Simulation summary

1. CaIrPtGa2 in P4/nmm: r2SCAN meta-GGA states at Fermi level with spin-orbit coupling 0.37 per eV per atom
2. Nb4C2BiAs in P-6m2: r2SCAN meta-GGA states at Fermi level with spin-orbit coupling 0.44 per eV per atom
3. BiO4Ra2 in I4/mmm, No. 139: r2SCAN meta-GGA states at Fermi level with spin-orbit coupling 0.11 per eV per atom
4. AgSb4Se7 in P-3m1, No. 164: r2SCAN+rVV10 states at Fermi level with spin-orbit coupling 0.30 per eV per atom
5. Nb5Pt in Cmmm: r2SCAN meta-GGA states at Fermi level with spin-orbit coupling 0.74 per eV per atom, cohesive energy with spin-orbit coupling 6.42 eV/atom
6. Pt3Zn2Zr in P-3m1, No. 164: r2SCAN meta-GGA states at Fermi level with spin-orbit coupling 0.34 per eV per atom, cohesive energy with spin-orbit coupling 4.75 eV/atom
7. Au5BiZn4 in P4/mmm, No. 123: r2SCAN meta-GGA states at Fermi level with spin-orbit coupling 0.23 per eV per atom
8. Co5PdTe12 in C2/m, No. 12: r2SCAN+rVV10 states at Fermi level with spin-orbit coupling 0.44 per eV per atom
9. GaIr2LaSn in P4/nmm, No. 129: r2SCAN meta-GGA states at Fermi level with spin-orbit coupling 0.66 per eV per atom
10. AuCa2In in P4/mmm, No. 123: r2SCAN meta-GGA states at Fermi level with spin-orbit coupling 0.51 per eV per atom
11. Sb2SeSn4Te in Fmm2, No. 42: r2SCAN+rVV10 states at Fermi level with spin-orbit coupling 0.44 per eV per atom
12. Sc2CuAu3 in P4mm: r2SCAN meta-GGA states at Fermi level with spin-orbit coupling 0.31 per eV per atom
13. Ir2PtV3 in Imma, No. 74: r2SCAN meta-GGA states at Fermi level with spin-orbit coupling 0.76 per eV per atom, cohesive energy with spin-orbit coupling 5.90 eV/atom
14. LiAu3Sn4 in P63mc: r2SCAN meta-GGA states at Fermi level with spin-orbit coupling 0.28 per eV per atom
15. Y6Al2Bi in Immm: r2SCAN meta-GGA states at Fermi level with spin-orbit coupling 0.67 per eV per atom
16. Au8GeMg2 in Immm, No. 71: r2SCAN meta-GGA states at Fermi level with spin-orbit coupling 0.29 per eV per atom